Computed values

Q: What does DFT-PBEsol give for GaAlN2 [P4/mmm] (at 5 GPa)?
A: The change in volume is -1.918 %.

Q: What does DFT-PBEsol give for AlB2-type niobium diboride (at 4 GPa)?
A: The change in volume is -1.283 %.

Task: estimate the DFT-PBEsol result for AlB2-type zirconium diboride (at 5 GPa).
Answer: change in volume -1.907 %

Q: What does DFT-PBEsol give for calcium cyanamide [R3̄m] (at 8 GPa)?
A: The change in volume is -9.020 %.

Task: estimate the DFT-PBEsol result for hcp Hf [P63/mmc] (at 1 GPa).
Answer: change in volume -0.864 %

Q: What does DFT-PBEsol give for ordered Sc₀.₅Ga₀.₅N [R3̄m] (at 16 GPa)?
A: The change in volume is -6.165 %.

Task: estimate the DFT-PBEsol result for AlH3 [R-3c] (at 1.5 GPa).
Answer: change in volume -3.727 %

Task: estimate the DFT-PBEsol result for vanadium aluminum carbide MAX phase [P6₃/mmc] (at 12 GPa).
Answer: change in volume -5.560 %

Task: estimate the DFT-PBEsol result for wurtzite boron nitride (at 10 GPa).
Answer: change in volume -2.451 %

Q: What does DFT-PBEsol give for ordered AlAs₀.₅Sb₀.₅ [P4̄m2] (at 3 GPa)?
A: The change in volume is -4.327 %.

Task: estimate the DFT-PBEsol result for LiBaAs [P6̄m2] (at 1.5 GPa).
Answer: change in volume -3.662 %

Task: estimate the DFT-PBEsol result for alpha2-trititanium aluminide (at 1.5 GPa).
Answer: change in volume -1.178 %